4H-SiC [P63mc], S on C's site next to interstitial N, on the hexagonal site of C, net spin 0 μB at charge +1 and 1 μB at charge 0, in a metastable form at charge 0 by r2SCAN (remark: one charge is never the lowest (negative U); such values missed their lab check) -> relaxation energy (charge +1, from the geometry of charge 0) 0.60 eV, Huang Rhys factor (charge +1, from the geometry of charge 0) 10, effective phonon energy (charge +1, along the +1/0 configuration coordinate) 55 meV, effective phonon energy (charge 0, along the +1/0 configuration coordinate) 43 meV, emission width at 0 K (hole capture at charge 0) 0.49 eV
diamond cubic Si [Fd-3m], Bi on Si's site next to Sb on Si's site, net spin 1 μB at charge +1 and 0 μB at charge 0 by HSE06 (remark: it has rearranged away from the named sites; the pair isn't bound at some charges; from an extrapolated curve; such values missed their lab check) -> relaxation energy (charge 0, from the geometry of charge +1) 0.28 eV
HfO2 [Pca21], W on Hf's site, net spin 3 μB at charge -1 and 2 μB at charge -2 by HISS (remark: one charge is never the lowest (negative U); such values missed their lab check) -> relaxation energy (charge -1, from the geometry of charge -2) 1.49 eV, Huang Rhys factor (charge -1, from the geometry of charge -2) 55, effective phonon energy (charge -1, along the -1/-2 configuration coordinate) 23 meV, effective phonon energy (charge -2, along the -1/-2 configuration coordinate) 25 meV, emission width at 0 K (hole capture at charge -2) 0.52 eV